First-principles data

chalcopyrite ZnGeAs2 by r2SCAN+rVV10 => compression modulus 73 GPa
Cd2PCl (Pna21, #33) by r2SCAN+rVV10 => density 4.45 g/cm^3, energy above the convex hull of competing phases 56 meV per atom, cohesion energy 2.45 eV atom⁻¹
Ca3Sc8ThO16 (Pmn21, #31), (001) facet by r²SCAN => surface formation energy 1.20 J/m²
ordered CuHg0.5Zn2.5AlTe5 (C2, #5) by DD-RSH-CAM with spin-orbit coupling => theoretical minimum direct energy gap less the fundamental gap with the dielectric-dependent range-separated hybrid DD-RSH-CAM 0.00 eV
TiRu2OsAl2 (P-3m1, #164), (11-20) facet by r²SCAN (remark: on (11−20), next to Os and Ti) => activation barrier Ea for N2(ads) dissociation calculated with the r2SCAN functional 1.02 eV, r2SCAN TS energy for N2 dissociation relative to the gas-phase molecule and clean surface -0.63 eV
Cu2ZnMo2O8 (P21/c, #14) by r²SCAN => density 4.79 g/cm^3, cohesion energy 4.95 eV atom⁻¹
ThAl4C4 (I4/m) by r²SCAN => volume per atom 12.5 A^3/atom
Ag8HgV7F48 (P21/m, #11) by r²SCAN => density 4.08 g/cm^3, energy above the convex hull of competing phases 32 meV per atom, cohesion energy 3.92 eV atom⁻¹, density of states at the Fermi energy 0.00 per eV per atom
rock-salt ScC (Fm-3m, #225) by r²SCAN => magnetization M 0.00 Bohr magnetons per atom
AgMgGe22O46 (P-1, #2) by r2SCANh (remark: the magnetic order is undecided) => maximum magnetic moment on an individual atom 0.49 Bohr magnetons, μ_0M_s 0.02 T
Ni2Pt7Zn7Ga2 (Cmmm, #65) by r²SCAN => compression modulus 191 GPa
BiAsO4 (P21/c, #14) by the study of doping limits (r2SCAN, against HSE06's band edges) => EF − EV at the p-type doping limit 1.56 eV
Ti5C3O2 (C2/m, #12) by r²SCAN => compression modulus 245 GPa
MgPd2Pb (I4/mmm, #139) by r²SCAN => magnetization M 0.00 Bohr magnetons per atom
K2Mo3O10 (C2/c, #15) by an optimally tuned hybrid with spin-orbit coupling => theoretical band gap 5.75 eV
Cs3Sc8Zr4O8N8 (P321, #150), (0001) facet by r2SCAN+rVV10 => surface formation energy 0.24 J/m²
Ti8NbSi15O47N (P1, #1) by r²SCAN => formation energy -3.04 eV atom⁻¹
ordered Ga0.5Al0.5As (Pna21, #33), face: (1 0 0) by a search for surface states (r2SCAN) => theoretical combined extension of occupied and unoccupied surface states into the gap 0.08 eV, theoretical in-gap extent of occupied surface states above the bulk VBM 0.00 eV, theoretical energy depth to which empty surface states extend into the bandgap 0.08 eV
ErPt2 (Fd-3m), (100) surface by r²SCAN => work function Φ 3.72 eV
BiP9 (P21/c, #14) by HSE => volume per atom 26.5 A^3/atom
Mg2CuZn3 (P4332, #212) by r²SCAN => formation energy -0.20 eV atom⁻¹
Si2BC2P (Cmc21, #36), (100) facet by r2SCAN+rVV10 => surface formation energy 2.60 J/m²
FePd8 (Immm, #71) by r²SCAN => density 11.38 g/cm^3, energy above the convex hull of competing phases 17 meV per atom, cohesion energy 4.25 eV atom⁻¹, density of states at the Fermi energy 0.91 per eV per atom
K2SO4 (Pnma, #62) by GGA-PBEsol => compression modulus 31 GPa